Q: What does DFT-r2SCAN give for the complex formed by Al-site Li and Al-site Ti in AlN (aluminum nitride) (charge -1) (remark: such values missed their lab check, which had only other elements)?
A: The initial-state Al 2p binding-energy shift from the perfect crystal (mean over 2 atoms 2.7 Å from the defect's centre) is -0.64 eV, the initial-state Al 2p binding-energy shift from the perfect crystal (mean over 2 atoms 3.4 Å from the defect's centre) is -0.81 eV, the initial-state Al 2p binding-energy shift from the perfect crystal (one atom 3.7 Å from the defect's centre) is -0.62 eV, the initial-state Al 2p binding-energy shift from the perfect crystal (mean over 2 atoms 4.1 Å from the defect's centre) is -0.82 eV and the initial-state Al 2p binding-energy shift from the perfect crystal (mean over 2 atoms 4.3 Å from the defect's centre) is -0.78 eV.